First-principles data

At the HSE level, BaLaCu2Zn2 (P-3m1) (remark: without LO-TO splitting) shows a highest Γ-point phonon frequency of 145 cm-1.
At the MACE-MPA-0 (machine-learned potential) level, tetragonal CuLaBaSe₄ (I4mm, #107) (remark: without LO-TO splitting) shows a highest Γ-point phonon frequency of 190 cm-1.
According to r²SCAN, tetragonal ordered Mg₀.₅Zn₀.₅O (P4̄m2, #115) (remark: without LO-TO splitting) has a highest Γ-point phonon frequency of 541 cm-1.
At the r²SCAN level, tetragonal ordered Pd₄Te₀.₅S₀.₅ (P4̄, #81) ((001) in-plane biaxial strain of -1.6%) (remark: without LO-TO splitting) shows a highest Γ-point phonon frequency of 271 cm-1.
At the MACE-MPA-0 (machine-learned potential) level, trigonal BaH₂CdO₂Cl₂ (P3m1, #156) (remark: without LO-TO splitting) shows a highest Γ-point phonon frequency of 3661 cm-1.
At the SevenNet-0 (machine-learned potential) level, tetragonal ordered MgS₀.₈Te₀.₂ (I4̄m2, #119) ((001) in-plane biaxial strain of +1.5%) (remark: without LO-TO splitting) shows a highest Γ-point phonon frequency of 332 cm-1.
At the r2SCAN+rVV10 level, trigonal TaSnTiSe₆ (P3m1, #156) (remark: without LO-TO splitting) shows a highest Γ-point phonon frequency of 299 cm-1.
According to GGA-PBEsol, rhombohedral PbPdF₆ (R3̄, #148) ((0001) in-plane biaxial strain of -1%) (remark: without LO-TO splitting) has a highest Γ-point phonon frequency of 548 cm-1.
According to GFN1-xTB (tight binding), hexagonal TiSe (P6̄m2, #187) (remark: without LO-TO splitting) has a highest Γ-point phonon frequency of 201 cm-1.
According to PET-OMat-S (machine-learned potential), NbW2Pd3 (P4/mmm) (remark: without LO-TO splitting) has a highest Γ-point phonon frequency of 214 cm-1.
At the SevenNet-l3i5 (machine-learned potential) level, trigonal Mo₂HfSiC₄ (P3m1, #156) (remark: doubtful: it relaxed to a cell whose proportions differ from the given one's by over 8%; without LO-TO splitting) shows a highest Γ-point phonon frequency of 898 cm-1.
At the SevenNet-0 (machine-learned potential) level, monoclinic Si₆CSn₂Ge₃ (C2, #5) (ε_biax = +1.6% in the (001) plane, all other strains zero) (remark: without LO-TO splitting) shows a highest Γ-point phonon frequency of 550 cm-1.
According to PET-OMat-S (machine-learned potential), orthorhombic FeV₂ (Fddd, #70) (remark: without LO-TO splitting) has a highest Γ-point phonon frequency of 312 cm-1.
At the HSE level, tetragonal Ni₂TiZrGe₄ (P4mm, #99) (remark: without LO-TO splitting) shows a highest Γ-point phonon frequency of 271 cm-1.
According to GFN1-xTB (tight binding), hexagonal Mo₂PtSnS₈ (P6̄m2, #187) (remark: doubtful: it relaxed to a cell whose proportions differ from the given one's by over 8%; without LO-TO splitting) has a highest Γ-point phonon frequency of 372 cm-1.
According to HSE, Ga3AlSb2As2 (Fmm2) (remark: without LO-TO splitting) has a highest Γ-point phonon frequency of 337 cm-1.
According to BEEF-vdW, L21 MgNi₂Sb (remark: without LO-TO splitting) has a highest Γ-point phonon frequency of 268 cm-1.
According to r²SCAN, Mg2AlGa3O8 (R-3m) (remark: without LO-TO splitting) has a highest Γ-point phonon frequency of 718 cm-1.
At the GGA-PBEsol level, orthorhombic TaV₂MoC₄ (Pmm2, #25) (remark: without LO-TO splitting) shows a highest Γ-point phonon frequency of 711 cm-1.
At the r²SCAN level, trigonal AlSiCN (P3m1, #156) ((0001) in-plane biaxial strain of -2.4%) (remark: without LO-TO splitting) shows a highest Γ-point phonon frequency of 856 cm-1.
At the GGA-PBEsol level, B1 ScSe ((110) in-plane biaxial strain of +1.5%) (remark: without LO-TO splitting) shows a highest Γ-point phonon frequency of 245 cm-1.
According to HSE06+D3(BJ), orthorhombic PF₃ (Ama2, #40) (at p = 1.5 GPa) (remark: without LO-TO splitting) has a highest Γ-point phonon frequency of 869 cm-1.
According to GGA-PBEsol, orthorhombic PbCdAg₂S₂Se₂ (Fmm2, #42) (remark: without LO-TO splitting) has a highest Γ-point phonon frequency of 265 cm-1.
According to r²SCAN, tetragonal Mg₂BaAs₂ (I4/mmm, #139) (remark: without LO-TO splitting) has a highest Γ-point phonon frequency of 308 cm-1.